DFT results

Q: What does DFT-r2SCAN give for orthorhombic Ca₃NiN₃ (Cmcm)?
A: The density of states within about 0.4 eV of the Fermi level is 0.433 states/eV per atom, the spin polarisation near the Fermi level is -33.24 % and the largest spin moment on one atom is 0.541 μB.

Task: estimate the DFT (LDA) result for Si2CGe (Cm) (+1.5% biaxial strain in the (001) plane).
Answer: density of states within about 0.4 eV of the Fermi level 0.093 states/eV per atom

Q: What does DFT (LDA) give for pyrochlore PbSnO₃ (at 4 GPa)?
A: The density of states within about 0.4 eV of the Fermi level is 0.589 states/eV per atom.

Q: What does r²SCAN+rVV10 give for Ta2WN3 (P3)?
A: The density of states within about 0.4 eV of the Fermi level is 0.399 states/eV per atom.

Task: estimate the r²SCAN+D3(BJ) result for trigonal W₃ZrS₇Te (P3m1).
Answer: density of states within about 0.4 eV of the Fermi level 0.153 states/eV per atom

Q: What does r²SCAN+D3(BJ) give for monoclinic Hf₃TaS₂Te₅Se (Pm) (-1.5% biaxial strain in the (010) plane)?
A: The density of states within about 0.4 eV of the Fermi level is 0.358 states/eV per atom, the energy relative to the unstrained cell is 2.834 meV/atom and the mean in-plane stress, positive in tension is -1.154 GPa.

Q: What does rVV10 give for hexagonal NbS₂ (P6₃/mmc) (started as P63/mmc)?
A: The density of states within about 0.4 eV of the Fermi level is 0.615 states/eV per atom, the shear modulus (Hill average) is 31.83 GPa, the Young's modulus (Hill average) is 79.12 GPa, the elastic constant C11 is 162.5 GPa, the elastic constant C12 is 48.39 GPa and the elastic constant C13 is 13.84 GPa.

Q: What does rVV10 give for orthorhombic NbMoWReSe₈ (Pmm2) (+1.5% biaxial strain in the (010) plane)?
A: The density of states within about 0.4 eV of the Fermi level is 0.465 states/eV per atom, the energy relative to the unstrained cell is 5.013 meV/atom and the mean in-plane stress, positive in tension is 2.523 GPa.

Q: What does DFT-r2SCAN give for orthorhombic BaPb₆ (Cmcm)?
A: The density of states within about 0.4 eV of the Fermi level is 0.445 states/eV per atom.

Task: estimate the DFT-PBEsol result for orthorhombic GaVS₄ (Pnc2).
Answer: density of states within about 0.4 eV of the Fermi level 0.446 states/eV per atom, shear modulus (Hill average) 40.08 GPa, Young's modulus (Hill average) 104.5 GPa, Poisson's ratio (Hill average) 0.304, longitudinal speed of sound in a polycrystal 5.956 km/s and transverse speed of sound in a polycrystal 3.163 km/s

Q: What does BEEF-vdW give for PI5 (P4/nmm) (remark: doubtful: it relaxed to a cell whose proportions differ from the given one's by over 8%)?
A: The density of states within about 0.4 eV of the Fermi level is 0.870 states/eV per atom.

Q: What does MS2 give for hexagonal TiAlB₄ (P6/mmm) (+3% biaxial strain in the (11-20) plane, other dimensions held)?
A: The density of states within about 0.4 eV of the Fermi level is 0.217 states/eV per atom.